DFT results

When S diffusion along the Σ11 symmetric tilt grain boundary of fcc Au with boundary plane (113) and tilt axis [1-10] is calculated with r²SCAN (remark: this method missed its lab check), the migration energy of the S–vacancy pair on Au sites along [1-10] is 0.56 eV, the migration energy of the S–vacancy pair on Au sites along [33-2] is 0.65 eV, the S interstitial/interstitialcy migration energy, [1-10] direction is 0.46 eV and the S interstitial/interstitialcy migration energy, [33-2] direction is 0.56 eV.